First-principles data

Crystal & Space group & Case & Functional & Remark & Result \\
\hline
L10 NiZn & - & at the r2SCAN equilibrium geometry & HSE06 + Boltzmann transport with a constant relaxation time & the same calculation in r2SCAN missed its lab check on Hall coefficients for a constant mean free path; so anisotropic that a polycrystal's value can lie far from the mean & initial slope dρ_H/dB of the ordinary Hall resistivity for B ∥ a at 295 K (negative if electron-like) -0.220 ×10⁻¹⁰ m³/C; low-field ordinary Hall coeff. (295 K, B ∥ c, n-type negative) 1.37 ×10⁻¹⁰ m³/C; ordinary RH at 295 K (low-field limit, directional average, negative if electron-like) 0.311 ×10⁻¹⁰ m³/C \\
IrSn2 & Fm-3m & at the r2SCAN equilibrium geometry & r²SCAN + Boltzmann transport with a constant mean free path & this method missed its lab check & ordinary RH (295 K, B → 0) 2.90 ×10⁻¹⁰ m³/C \\